DFT results

Crystal, Space group, Functional, Shear modulus [GPa], Young's modulus [GPa]
TiV2O6, No. 31, r²SCAN+U, 106, 272
Ge5Te6, No. 166, r²SCAN+rVV10, 10, 29